Calculated properties

LaMn$_{2}$Ge$_{2}$ (space group I4/mmm), FM
functional: r2SCAN meta-GGA
magnetic moment: 1.31 μ_B/atom
experimental value: LaMn2Ge2 (I4/mmm): saturation moment per atom 0.62 μB (single crystal, 0 K, magnetization)

CoNiSi2 (space group Pmm2)
functional: DFT (PBEsol)
magnetic moment: 0.08 μ_B/atom

Fe$_{2}$IrNi (space group P4/mmm)
functional: r2SCAN meta-GGA
magnetic moment: 1.99 μ_B/atom

FePtB$_{2}$ (space group Imma), using the FeNiB$_{2}$ cell parameters
functional: DFT (PBE)
magnetic moment: 0.12 μ_B/atom

PdCo (space group P$\bar{6}$m2)
functional: WC
magnetic moment: 1.14 μ_B/atom
experimental value: PdCo (phase not stated): saturation moment per atom 1.16 μB

Bi$_{2}$Cr$_{2}$Fe$_{2}$O$_{9}$ (space group P2$_{1}$/c)
functional: PBE+U
magnetic moment: 0.00 μ_B/atom

LaTiTaNbO8 (space group P2)
functional: MS2
magnetic moment: 0.08 μ_B/atom

LuFeCrO$_{4}$ (space group R3m)
functional: DFT (PBE)
magnetic moment: 1.07 μ_B/atom

PdPt2Ni9 (space group Cmmm)
functional: DFT (PBE)
magnetic moment: 0.61 μ_B/atom

MnRhIn$_{2}$ (space group Fm$\bar{3}$m), at a pressure of 3 GPa
functional: DFT (PBE)
magnetic moment: 0.95 μ_B/atom

PdNi (space group R-3m)
functional: DFT (PBEsol)
magnetic moment: 0.52 μ_B/atom

Co$_{2}$NiPtGe$_{2}$Si$_{2}$ (space group Pmm2)
functional: r²SCAN+rVV10
magnetic moment: 0.13 μ_B/atom